Simulation summary

* YbCrTeO6 [P-421m]: r²SCAN+U largest atomic moment 2.43 μB, magnetisation 0.00 T
* tetragonal thorium manganese silicide ThMn2Si2 [#139]: PBE largest atomic moment 1.75 μB, magnetisation 0.00 T, size of the spin polarisation at Fermi level 0.0 %, lead of parallel spins over the best other order -22 meV per magnetic atom [expt.: ordered moment = 1.75 μB (tetragonal, for Mn)]